First-principles data

compound & space group & case & theory & remark & surface energy [J m-2] \\
\hline
Mg2Cd2OF6(211) surface & #227 & - & r²SCAN+rVV10 & - & 1.29 \\
orthorhombic zinc silicon nitride(010) surface & #33 & - & r²SCAN+rVV10 & - & 2.49 \\
LuNi4Sn(100) surface & #216 & NM calculation & r2SCAN & - & 1.72 \\
ScZr2Ni2(11-23) surface & #148 & NM calculation & r2SCAN & - & 1.73 \\
Cs2NaCaH5 & I4mm & (211) surface & r²SCAN+rVV10 & - & 0.32 \\
IrCd4(110) surface & #229 & - & r2SCAN & - & 0.87 \\
ScNi4Si(111) surface & #65 & NM calculation & r2SCAN & - & 2.28 \\
LiNiSn(001) surface & #59 & NM calculation & r2SCAN & - & 0.72 \\
Sr4WO7(001) surface & #4 & - & r2SCAN & - & 0.78 \\
TaVO3(01-12) surface & #161 & - & r2SCAN & - & 1.46 \\
Al3Mo8N16(0001) surface & #194 & - & r2SCAN & - & 1.61 \\
monoclinic Cu2SiS3(021) surface & #9 & - & r2SCAN & may be polar & 0.53 \\
rhombohedral LaAlO3 & R-3c & (10-14) surface & r2SCAN & - & 1.50 \\
HgZnBeTe3(132) surface & #31 & - & r²SCAN+rVV10 & - & 0.38 \\
HfNi4Zn(111) surface & #216 & NM calculation & r2SCAN & - & 2.15 \\
Nb10ZnAl4(20-1) surface & #10 & - & r2SCAN & - & 2.38 \\
Ti3Ta2Re4Pd(100) surface & #123 & - & r2SCAN & - & 2.94 \\
GaBS2(0001) surface & #186 & - & r²SCAN+rVV10 & - & 0.16 \\
Ba4Sr3LaIr4Ta4O24 & P-43m & (100) surface & r2SCAN & - & 1.11 \\
Zn3GaO4 & I-42m & (213) surface & r2SCAN & - & 0.67 \\
W2OsN(20-21) surface & #187 & - & PBEsol & - & 3.55 \\
Ti2Os4SnGe(112) surface & #123 & - & r2SCAN & - & 2.31 \\
Cu2O & Ima2 & (001) surface & r²SCAN+U+rVV10 & may be polar & 1.37 \\
Ca3ScAlSiS8(110) surface & #7 & - & r2SCAN & - & 0.67 \\